crystal & system & method & remark & O 1s BE shift (initial state only) vs. mean O BE of the defect-free film [eV] & defect-induced initial-state shift in the O 1s binding energy of the same atom [eV] \\
\hline
a-InGaZnO$_4$ (low density, 5.53 g/cc) & O atom (bonded to 2 In and 2 Zn; 3.74 Å from the defect) at interstitial H (charge +1; as a hydroxyl; nearest metals Zn at 2.4 Å, Ga at 2.6 Å, Ga at 2.6 Å, In at 3.1 Å and Zn at 3.2 Å) & r2SCAN meta-GGA & not checked against measurements; a learned potential made the glass; without the cell's charged background, about 0.2 eV higher per unit of positive charge; with the core hole its sign may differ & -0.07 & 0.12 \\